At the HSEsol level, orthorhombic AlGaNP in Pmn2$_1$, #31 (remark: doubtful: it includes the strain energy of another functional's geometry) shows an alloy formation enthalpy from the Pmn21 parent compounds Ga$_2$NP and Al$_2$NP of 67.41 meV/atom.